Calculated properties

In the lab, NiSi2 (Fm-3m) shows a density of 4.83 g/cm³. NiSi₂ in #225 was studied in r2SCAN, where its density equals 4.88 g/cm³, its energy above competing phases equals -27 meV/atom and its states at Fermi level equals 0.27 per eV per atom.